Computed values

* monoclinic OsSbTe (space group #14), temperature: 300, bands: hse06, carriers: electrons, doping: 19: phonons at Γ and the response to a field (r2SCAN+rVV10) DC dielectric constant specified in the AMSET settings 26.1, effective PO phonon energy ħω_PO 27 meV
* kesterite Ag2ZnSnTe4: phonons at Γ and the response to a field (r2SCAN+rVV10) DC dielectric constant specified in the AMSET settings 13.3, effective PO phonon energy ħω_PO 20 meV
* monoclinic Sr3GeBr2 (space group #12), temperature: 600, bands: hse06, carriers: holes, doping: 19: phonons at Γ and the response to a field (r2SCAN) DC dielectric constant specified in the AMSET settings 15.2, effective PO phonon energy ħω_PO 17 meV
* monoclinic GeBr2F2 (space group #15): phonons at Γ and the response to a field (r2SCAN+rVV10) DC dielectric constant specified in the AMSET settings 3.5, effective PO phonon energy ħω_PO 34 meV
* orthorhombic WSeS (space group #62), temperature: 300, bands: hse06, carriers: holes, doping: 19: phonons at Γ and the response to a field (r2SCAN+rVV10) DC dielectric constant specified in the AMSET settings 11.2, effective PO phonon energy ħω_PO 32 meV
* chalcopyrite LiInTe2 (space group #122): phonons at Γ and the response to a field (r2SCAN+rVV10) DC dielectric constant specified in the AMSET settings 9.1, effective PO phonon energy ħω_PO 21 meV
* orthorhombic MgCdSe2 (space group #33), temperature: 900, bands: hse06, carriers: electrons, doping: 19: phonons at Γ and the response to a field (r2SCAN) DC dielectric constant specified in the AMSET settings 8.1, effective PO phonon energy ħω_PO 29 meV
* orthorhombic Lu2TeS2 (space group #71): phonons at Γ and the response to a field (r2SCAN+rVV10) DC dielectric constant specified in the AMSET settings 13.8, effective PO phonon energy ħω_PO 28 meV